With r2SCAN+rVV10, we obtain for monoclinic RuNiP6 in C2/m a crystal density of 4.66 g/cm^3, a ΔE vs. competing phases of 36 meV per atom, a cohesive energy of the solid of 4.58 eV atom⁻¹ and a density of states at the Fermi level of 0.07 per eV per atom.